Simulation summary

Task: estimate the HISS result for Sc8BiSbTe6 (space group Fmm2) (remark: doubtful: it includes the strain energy of another functional's geometry).
Answer: mixing energy relative to Sc₄SbTe₃ and Sc₄BiTe₃ in the Pmm2 structure -0.295 meV per atom